First-principles data

formula, space group, system, functional, remark, result
LaBiAl2O6, Imm2, "Ti on the Bi site, 1 in 4", DFT-HSE06, -, substitution energy E_sub -3.82 eV
Nb2Au, P4/nmm, -, DFT-HSE06, -, calculated band gap E_g 0.00 eV
LaYAgZn, P4mm, -, WC, -, density of states within about 0.2 eV of the Fermi energy 0.989 states/eV per atom; Fermi velocity averaged over the Fermi surface 2.699 10⁵ m/s
CoAg3Zn4(110) slab, P4/mmm, 6.0 Å film, DFT-r2SCAN, -, spin polarization near the Fermi level -12.80 %; largest local magnetic moment (spin contribution) 1.743 Bohr magnetons
BaRh2Ge2, I4/mmm, "As on the Ge site, 10% As", DFT (LDA), -, density of states within about 0.4 eV of the Fermi energy 0.393 states/eV per atom
HfCrN(100) slab, P4/nmm, 9.3 Å film, DFT-PBEsol, doubtful, magnetic moment 0.16 Bohr magnetons per atom
MnPd2In(110) slab, Fm-3m, 6.7 Å film, DFT-r2SCAN, -, ⟨d_NN⟩ 2.692 Å; film thickness t from the outermost nuclear positions 4.850 Å; shortest interatomic distance 2.628 Å
V3Mo, -, "(100) surface slab, about 9 Å thick ({100} on the underlying cubic axes), with Cr for the outermost V", DFT-r2SCAN, doubtful, magnetic moment 0.63 Bohr magnetons per atom